First-principles data

Formula & Theory & Remark & Result \\
\hline
amorphous Ge50As18Se32 & r2SCAN+rVV10 & a learned potential made the glass & dens. 4.918 g cm⁻³; E-modulus 40.6 GPa; mean number of nearest neighbours 3.19; average bond distance 2.476 Å; formation energy E_f -0.0246 eV per atom \\
amorphous Si52Ca48 oxynitride with 19% N & r2SCAN with HSE06's shift & a learned potential made the glass & calculated optical band gap Eg from the Tauc plot 5.10 eV; real part of the refractive index at 633 nm 1.728 \\
amorphous Ge25S75 & r2SCAN+D3 & a learned potential made the glass & calculated bandgap energy with band tails omitted 2.39 eV \\
amorphous Si0.58Ca0.28Al0.14O1.483N0.112 & r2SCAN & a learned potential made the glass & static dielectric constant ε0 7.36 \\
amorphous 57.8HfO2·31.1SiO2·11.1Ta2O5 & r2SCAN+rVV10 & a learned potential made the glass & dens. 6.851 g cm⁻³; E-modulus 98.8 GPa; mean number of nearest neighbours around a cation 5.36; average bond distance 1.964 Å; formation energy E_f -3.33 eV per atom \\
amorphous Ge14Si17Sb25Te9.2Se34.8 & a learned potential & - & dens. 4.501 g cm⁻³; number density 32.03 atoms/nm³; mean number of nearest neighbours per atom 2.98 \\
amorphous 62.1SiO2·23.4Y2O3·14.5Ta2O5 & r2SCAN & a learned potential made the glass & energy of formation -3.222 eV per atom \\
amorphous Ge5Si13Sb11Te71 & HSE06 & a learned potential made the glass & calculated bandgap energy with band tails omitted 1.43 eV \\
amorphous (ZrO2)0.38(TeO2)0.62 & r2SCAN & a learned potential made the glass & static dielectric constant ε0 18.2 \\
amorphous Ge31Sb33Se36 & r2SCAN with HSE06's shift & a learned potential made the glass & real part of the refractive index at 1550 nm 4.538 \\
amorphous Sn51Zn32In17 oxide & r2SCAN with HSE06's shift & a learned potential made the glass & real part of the refractive index at 633 nm 2.069 \\
amorphous 42.5HfO2·42.5ZrO2·14.9Ta2O5 & r2SCAN & a learned potential made the glass & static dielectric constant ε0 20.5 \\